First-principles data

| compound | functional | remark | result |
|---|---|---|---|
| interstitial H in amorphous In-Ge oxide (In:Ge = 5:1) | r²SCAN | a learned potential made the glass; not checked against measurements; only 5 of 18 sites gave a value; in r2SCAN it would probably ionise first at some sites | standard deviation over sites of the lowest single-hop barrier, charge -1, from H on metal to a hydroxyl 0.24 eV |
| H interstitial in 4:1:1 (In:Sn:Zn) amorphous In-Sn-Zn oxide | DD-PBE0 | a learned potential made the glass; not checked against measurements; in r2SCAN it would probably ionise first at some sites; a larger cell would probably lower r2SCAN's barrier at some sites | std. dev. of the lowest single-hop energy barrier over sites, H migration among metal sites, charge state -1 0.30 eV |
| one H substituting for O in amorphous In-Ga-Sn oxide (In:Ga:Sn = 4:1:1) | DD-PBE0 | a learned potential made the glass; not checked against measurements; in r2SCAN it would probably ionise first at some sites | standard deviation over sites of the lowest single-hop barrier, charge +1, from H on metal to a hydroxyl 0.26 eV; std. dev. of the lowest single-hop energy barrier over sites, H migration among metal sites, charge state +1 0.50 eV |
| interstitial O in amorphous In-Zn oxide (In:Zn = 1:3) | HSE | a learned potential made the glass; not checked against measurements; it may sooner change its charge at most sites; a lower hop is often missed | standard deviation over sites of the lowest single-hop barrier (charge 0, the O-O bond passes to another pair of O) 0.25 eV |
| one H substituting for O in amorphous In-Ga-Zn oxide (In:Ga:Zn = 4:2:3) | HSE | a learned potential made the glass; not checked against measurements; in r2SCAN it would probably ionise first at some sites | std. dev. of the lowest single-hop energy barrier over sites, H migration among metal sites, charge state +1 0.51 eV |
| interstitial hydrogen in amorphous indium yttrium oxide (In:Y = 5:1) | HSE | a learned potential made the glass; not checked against measurements; only 4 of 12 sites gave a value; a larger cell would probably lower r2SCAN's barrier at some sites | standard deviation over sites of the lowest single-hop barrier, charge -1, from H on metal to a hydroxyl 0.43 eV |
| F dopant at the O site of amorphous In-Ga-O with cation ratio In:Ga = 1:5 | r²SCAN | a learned potential made the glass; not checked against measurements; a lower hop is often missed; one hop doesn't show how mobile it is | σ(E_m,min) over sites, F single hop, q = +1 0.62 eV |